First-principles data

With harmonic transition-state theory on optB88-vdW//rev-vdW-DF2, we obtain for dissociation of adsorbed Si3H8 into SiH3SiH2SiH2* and H* on Si-terminated NiSi2(111) (remark: the same calculation in rev-vdW-DF2 missed its lab check on barriers) a log10 of the forward rate constant in s⁻¹ (200 °C) of 4.0, a log10 of the forward rate constant in s⁻¹ (300 °C) of 5.4, a log10 of the forward rate constant in s⁻¹ (400 °C) of 6.4, a log10 of the backward rate constant in s⁻¹ (300 °C, per site at unit coverages) of 0.0 and a log10 of the reaction probability per collision from the gas (300 °C) of -5.9. With r2SCAN+rVV10, we obtain for polar orthorhombic (Pca21) Hf0.5Zr0.5O2 with Al on 6.25% of the cation sites, Ce on 3.12% of the cation sites and compensating vacancies on 1.56% of the O sites (stress-free, one quasi-random Zr15Hf14Al2CeO63 cell) a density of 7.889 g/cm³ and an effective polar phonon frequency of 297 cm-1. Calculations on an osmium-site vacancy (VOs) in AlOs (Pm-3m, No. 221) with r2SCAN + dilute-defect thermodynamics with r2SCAN vibrations (remark: this method missed its lab check on diffusion in compounds; uses lower magnetic states in which it wasn't relaxed) yield a log10 of the equilibrium concentration per lattice site at 400 °C (stoichiometric crystal) of -10.5, a log10 of the equilibrium concentration per lattice site at 400 °C (0.2 at.% excess Al) of -8.6 and a log10 of the equilibrium concentration per lattice site at 400 °C (0.2 at.% excess Os) of -12.3. Calculations on H loss from adsorbed Mo(NH2)Cl5 to give Mo(NH)Cl5* and H* on β-Mo2N(001) with Mo/N termination with r2SCAN+rVV10//rev-vdW-DF2 (remark: the same calculation in rev-vdW-DF2 missed its lab check; may include the slab's own magnetism) yield an activation barrier from the adsorbed reactant of 1.57 eV. Calculations on the reaction CH2NH2* → CH2NH* + H* on Si-terminated C49-TiSi2(021) (axes a < c < b) with RPBE//rev-vdW-DF2 (remark: not checked against measurements; the surface itself rearranges) yield a reaction energy (each species adsorbed separately) of 0.24 eV. Calculations on a Mo atom (bonded to O and 4 Cl, and to O of the surface) of intact adsorbed MoOCl4 on α-quartz SiO2(0001) with 9.7 geminal silanols per nm² (coverage 0.70 per nm²) with r2SCAN on r2SCAN+rVV10 geometries (remark: less sure, as electrons probably drifted into a level that the hole pulls down) yield a Bader charge of Mo (with the core hole, counting its charge) of 2.05 e and an adsorbate's gain of Bader electrons with the core hole (which overstates the charge transfer) of 0.17. Calculations on the reaction HCN* → CN* + H* on Ru(10-11) with rev-vdW-DF2 (remark: this method missed its lab check) yield an activation barrier from the adsorbed reactant of 0.50 eV and an energy of the transition state relative to the gas-phase reactant of -1.94 eV. With DFT-PBEsol, we obtain for polar o-HfO2 with 6.25% of the cations replaced by Er and 1.56% of the O sites left vacant as compensation ((111) film with ε_xx = ε_yy = +2% in the film plane, one quasirandom Hf30Er2O63 supercell, monodomain, index 1 for the long axis, index 3 for the polarization direction relative to fluorite) (remark: not checked against measurements) an elastic constant C11 of 294 GPa, an elastic constant C22 of 362 GPa, an elastic constant C33 of 363 GPa, an elastic constant C23 of 111 GPa, an elastic constant C13 of 82 GPa and an elastic constant C12 of 108 GPa. With DFT-r2SCAN, we obtain for H-doped ZnO (P63mc, 2.08% of O sites substituted, 8.8×10²⁰ cm⁻³) (periodic array of neutral dopants, at the undoped r2SCAN lattice, a competing form, site symmetry m) (remark: not checked against measurements) an energy relative to the preferred form with site symmetry 3m of 0.00 eV, a mean nearest-neighbor distance of H of 2.030 Å, a shortest nearest-neighbor distance of H of 1.942 Å, a longest nearest-neighbor distance of H of 2.252 Å and a displacement of H from the lattice site of 0.10 Å. Calculations on zirconium on the hafnium site (ZrHf) in monoclinic hafnium oxide (P21/c, No. 14) (charge -1, spin 1/2, about C1 symmetry, nucleus: Hf with 7 O at 2.06 to 2.25 Å, 3.41 Å from the atom with the most spin) with DD-PBE0 on HSE06 geometries (remark: hardly checked against measurements for such a metal; the orbital term is left out, and may be large; the isotropic part lacks core polarization) yield an isotropic ¹⁷⁷Hf hyperfine coupling a of 13.2 MHz and an axial ¹⁷⁷Hf hyperfine coupling b (A∥ = a + 2b) of -0.73 MHz. With RPBE//r2SCAN+rVV10, we obtain for the reaction Hf(NMe2)3* → Hf(NMe2)2* + NMe2* (further dissociation; following Hf(NMe2)4 → Hf(NMe2)3* + NMe2*; the grafted Hf is bonded to one N of the surface) on unpassivated TiN(100) surface (1.16 nm² slab cell) (remark: not checked against measurements; its electronic state is in doubt; other bonds change too) a reverse barrier of 0.52 eV. Calculations on gaseous ScCl2(OSiMe3) with PBE0-D3(BJ) yield a Sc-Cl distance (centre to ligand) of 2.301 Å, a Sc-O distance (centre to ligand) of 1.832 Å, an intrinsic atomic orbital charge on the central Sc of 1.38 e and a Bader charge on the central Sc of 2.05 e. With DFT-HSE06, we obtain for interstitial C next to interstitial H in diamond cubic Si (Fd-3m) (in its lowest form at each charge) a change in formation energy at a hydrostatic volume change of -1.5% (charge -1, Fermi level at the valence band top) of 54 meV, a change in formation energy at a hydrostatic volume change of +1.5% (charge -1, Fermi level at the valence band top) of -55 meV, a change in formation energy at -2% biaxial strain in the (001) plane in the most favourable orientation (charge -1, Fermi level at the valence band top) of -384 meV, a change in formation energy at -1% strain under uniaxial stress along [110] in the most favourable orientation (charge -1, Fermi level at the valence band top) of -187 meV and a change in formation energy at +1% strain under uniaxial stress along [110] in the most favourable orientation (charge -1, Fermi level at the valence band top) of -120 meV. With r2SCAN+rVV10//rev-vdW-DF2, we obtain for tantalum trialuminide (101) (I4/mmm, No. 139) (outer planes as cut: Al/Al/Al/Ta at depths of 0.0/0.9/1.8/2.6 Å, axes: 3.8 × 3.8 × 8.6 Å) (remark: not checked against measurements) a surface energy (at mid-range chemical potentials) of 2.00 J/m2. With r2SCAN on r2SCAN+rVV10 geometries, we obtain for one triplet O2 molecule in H-free a-SiO_xC_y with 9 at.% C (cell composition Si42C10O64) (at the critical doorway of a single cell, a ring made of 7 Si and 7 O, centred 2.36 Å from the nearest atom in the unperturbed glass structure, O–O closest approach of 2.48 Å) (remark: not checked against measurements; the glass is a bond-switching model; the search can miss sites where the gas takes an electron or reacts) a barrier to permeation (highest point of the easiest path through the glass, relative to the free gas) of 0.75 eV and a barrier to diffusion (highest point of the easiest path through the glass, relative to the lowest site) of 0.85 eV. Calculations on the sublimation 1/2 Ga2(C7H10F6NO2)2(Me)4(s) → GaC9F6H16NO2(g) (C7H10F6NO2 has SMILES COCCNCC([O-])(C(F)(F)F)C(F)(F)F) (molecular solid in P21/c, primitive cell of 2 formula units, assumed to pack like the corresponding indium compound) with r2SCAN-D4//rev-vdW-DF2 (remark: the same calculation in rev-vdW-DF2 missed its lab check on differences between like compounds; the molecule's bonds changed as the crystal relaxed, so its structure may be wrong; the molecule's bonding changes as it leaves the crystal) yield a static sublimation energy (no vibrations) of 106.8 kJ/mol and a sublimation enthalpy at 298 K (estimated as the static energy minus 2RT) of 101.9 kJ/mol. Calculations on an O atom (bonded to 3 In and 1 Zn at 1.98 to 2.33 Å) in non-crystalline In-Zn oxide of metal composition In:Zn = 1:1 (pristine structure from quench run 2) with HSE06 on r2SCAN geometries (remark: such values missed their lab check; a learned potential made the glass) yield a quadrupole coupling C_Q of ¹⁷O of -2.74 MHz. With ωB97M(2) with measured sublimation enthalpies and rev-vdW-DF2's formation energy of the solid, we obtain for the reaction Pt(acac)2(g) + 3 SiH2I2(g) → PtSi(s) + 2 CH3C(O)CHCCH2(g) + 2 SiI2(g) + H2(g) + 2 H2O(g) + 2 HI(g) (acac: acetylacetonate) (remark: the same calculation in ωB97M-V missed its lab check) a reaction enthalpy at 298 K of 4.75 eV. Calculations on L12 AuCu3 (Pm-3m, No. 221) (r2SCAN-relaxed structure) with DFT-r2SCAN yield a mean Fermi velocity of 10.8 ×10⁵ m/s. With HSE06 ΔSCF on r2SCAN geometries, we obtain for the fluorine interstitial (F_i) in zinc-blende Si0.5Ge0.5 (an ordered alloy, charge -1, atom: Si with 1 F at 1.85 Å and 4 Ge at 2.41 to 2.52 Å, 1.8 Å from the defect) (remark: such values missed their lab check; one k-point can split like atoms by about 0.3 eV; the frozen core may make Si's shifts 10 to 20% too large) a core-level Si 2p binding-energy shift (relative to the perfect crystal) of 0.05 eV. Calculations on F on O's site in amorphous In-Zn oxide (In:Zn = 5:1) (at an O site originally bonded to Zn at 1.86 Å, Zn at 1.98 Å, In at 2.04 Å) with DD-PBE0 (remark: a learned potential made the glass; not checked against measurements; one site in one model; the ion has left its site, so it's more like an interstitial near a neutral vacancy; includes a lasting rearrangement of the glass) yield a transition level below conduction band (+1/-1) of -0.44 eV. Calculations on a C atom (bonded to 3 H and N; one of 2 alike) of intact adsorbed SiMe3(NMe2) on pristine p(2×2)-reconstructed Ge(100) with buckled dimers (adsorbed at an areal density of 0.78/nm²) with PBEsol ΔSCF on r2SCAN+rVV10 geometries (remark: not checked against measurements) yield a core-level C 1s binding-energy shift (relative to C bonded to 3 H and N in gaseous SiMe3(NMe2)) of -0.58 eV. With ωB97M-V/SMD//B3LYP-D4, we obtain for OH⁻ attack on an In(OH)2(H2O)-NHIn(OH)2(H2O) cluster representing InN with In–N bond rupture in aqueous medium (hydrolysis reaction, 3 additional explicit waters, etchant concentration 1 mol/L) (remark: this method missed its lab check; the metal has fewer neighbors than in many solids, so may react far more easily than its film; the metal may hold too few waters; ωB97M-V's barriers on metals are below measured ones; forms with a further bridge, which can be much lower, were left out) a Gibbs energy barrier at 25 °C (largest rise from the reactants or any minimum reached first) of 56.7 kJ/mol and a log10 of the Eyring rate per bond in s⁻¹ (25 °C, 1 mol/L of etchant) of 2.9. With PBE0-D3(BJ), we obtain for the gas-phase reaction SiH3(NiPr2) → SiH(NiPr2) + H2 (remark: the same calculation in ωB97M-V missed its lab check) an activation enthalpy at 298 K (one step) of 237.6 kJ/mol and an activation entropy at 298 K and 1 bar (one step) of -5 J/(mol K).